DFT results

compound & space group & method & result \\
\hline
RbKUF6 & No. 163 & r2SCAN+U & electrons per atom (filled shells, Rb 4p) 6.0; band centre from the valence band top (filled shells, Rb 4p) -10.32 eV; electrons per atom (filled shells, K 3p) 6.0; band centre from the valence band top (filled shells, K 3p) -13.13 eV; electrons per atom (filled shells, U 6d) 1.1; band centre from the valence band top (filled shells, U 6d) -5.55 eV \\
PdP2S6 & No. 5 & r2SCAN+rVV10 & electrons per atom (filled shells, Pd 4d) 8.6; band centre from the valence band top (filled shells, Pd 4d) -3.81 eV; electrons per atom (filled shells, P 3p) 2.9; electrons per atom (filled shells, S 3p) 4.4; band centre from the valence band top (filled shells, S 3p) -2.71 eV \\
Ga(SO4)(OH) & No. 15 & r2SCAN & electrons per atom (filled shells, Ga 4s) 0.5; band centre from the valence band top (filled shells, Ga 4s) -7.66 eV; electrons per atom (filled shells, Ga 4p) 0.8; band centre from the valence band top (filled shells, Ga 4p) -5.75 eV; electrons per atom (filled shells, H 1s) 0.3; band centre from the valence band top (filled shells, H 1s) -5.55 eV \\
TaFeP2 & No. 62 & r2SCAN & electrons per atom (filled shells, Ta 5d) 4.2; band centre from the Fermi level (filled shells, Ta 5d) -3.64 eV; electrons per atom (filled shells, Fe 3d) 6.8; band centre from the Fermi level (filled shells, Fe 3d) -2.86 eV; electrons per atom (filled shells, P 3p) 3.6; band centre from the Fermi level (filled shells, P 3p) -4.74 eV \\